Computed values

At the rev-vdW-DF2 level, ordered In0.625Ga0.375Se in P3m1, no. 156 shows a formation enthalpy of -0.5 eV per atom.
At the revPBE level, Cl3Na2 in R-3c, no. 167 (remark: doubtful: it includes the strain energy of another functional's geometry) shows a formation enthalpy of -1.2 eV per atom.